LaRu2In2B (P4/mmm, tetragonal); r2SCAN; computed energy gap: 0.00 eV
RhAuBi4 (P4/mmm, tetragonal); r2SCAN; computed energy gap: 0.00 eV
Cs2ZrSnTe4 (C2/c, monoclinic); r2SCAN+rVV10; computed energy gap: 1.54 eV
ZrSn2 (Fddd, orthorhombic); r2SCAN+rVV10; computed energy gap: 0.00 eV
Na2PoTe (Cmcm); HSE06; computed energy gap: 1.66 eV
Li2MgHfO4 (Imm2); GW (G0W0@r2SCAN); computed energy gap: 6.34 eV
SmAl3(BO3)4 (R32); HSE06 (remark: 4f levels left out); computed energy gap: 7.25 eV
KBa3Bi4O12 (Pmm2, orthorhombic); r2SCAN; computed energy gap: 0.00 eV
AgCuSe (P4/nmm); HSE06; computed energy gap: 0.00 eV
CdIn2Sn2 (P-3m1, trigonal); r2SCAN+rVV10; computed energy gap: 0.00 eV
MoMn2P12 (C2/c, monoclinic); HSE06; computed energy gap: 0.76 eV
ZnGa2S4 (I-42m, tetragonal); r2SCAN; computed energy gap: 2.49 eV
NbPt (P4/mmm, tetragonal); r2SCAN; computed energy gap: 0.00 eV [lab value: NbPt (phase not stated): band gap = 0 eV (a metal, no gap)]
RbSeO2F (Cm, monoclinic); GW (G0W0@r2SCAN); computed energy gap: 5.61 eV
AlSiS3 (C2/m); HSE06; computed energy gap: 3.28 eV
CuGa3P2S2 (Pmn2_1, orthorhombic); HSE06; computed energy gap: 1.55 eV
NaZrMnH6 (P6_3mc, hexagonal); DD-r2SCANH with spin-orbit coupling; computed energy gap: 2.29 eV
BaTi(AsO4)2 (C2/m); HSE06; computed energy gap: 4.35 eV
BaCuIn6 (P4/mmm, tetragonal); r2SCAN; computed energy gap: 0.00 eV
Li2Pt3Cd7 (P-3m1, trigonal); r2SCAN; computed energy gap: 0.00 eV
ordered CsSnBr0.5Cl2.5 (P2_1/c, monoclinic); HSE06; computed energy gap: 3.26 eV
BaNbS3 (P6_3/mmc, hexagonal); HSE06; computed energy gap: 0.00 eV
CaZnSb2 (I4/mmm); r2SCAN+rVV10; computed energy gap: 0.00 eV
BaCeAg2O4 (C2/m); DD-r2SCANH with spin-orbit coupling; computed energy gap: 3.93 eV
CsK2InP2 (Ibam, orthorhombic); HSE06; computed energy gap: 1.40 eV
ordered Sr0.25Ca0.75BrF (P4mm, tetragonal); DD-r2SCANH with spin-orbit coupling; computed energy gap: 7.93 eV
Ca4Al4Si4H3 (P3m1, trigonal); PBEsol; computed energy gap: 0.00 eV
SrTeO3 (R3c, rhombohedral); HSE06; computed energy gap: 3.71 eV
KCuS (Cmcm); HSE06; computed energy gap: 2.95 eV
Ca2SbO3(OH)3 (Pmn2_1, orthorhombic); HSE06; computed energy gap: 5.43 eV
K2PbF6 (P-3m1, trigonal); HSE06; computed energy gap: 5.52 eV
MgTeSe (P2_13, cubic); an optimally tuned hybrid with spin-orbit coupling; computed energy gap: 2.40 eV